{"formula": "titanium on hafnium's site in a stack of monoclinic HfO2(010) sandwiched between TiN(001) electrodes with 7.5 more oxygen atoms per nm²", "case": "2.9 Å from the electrode surface plane at interface 1, coordinated by 7 O, 9.4×10¹³ cm⁻²", "xc": "PBEsol", "remark": "one site in one model; only its sign was checked against measurements", "change in the barrier to electrons at the gate electrode (positive when the effective work function goes up) [eV]": 0.08}
{"formula": "O_N in the TiN(001)/m-ZrO2(010)/TiN(001) stack", "case": "interface 1, first electrode layer from the oxide, 5 titanium neighbours, N = 9.2×10¹³ cm⁻²", "xc": "PBEsol", "remark": "one site in one model; the oxide holds a little charge at the Fermi level; only its sign was checked against measurements", "change in the barrier to electrons at the gate electrode (positive when the effective work function goes up) [eV]": -0.06}